Simulation summary

Formula, Symmetry, System, Theory, "Near-Fermi-level density of states (DOS, window half-width ≈ 0.2 eV) [states/eV per atom]"
Ni3Ge, "P63/mmc, No. 194", same cell size and shape as Ni3Sn, WC, 0.851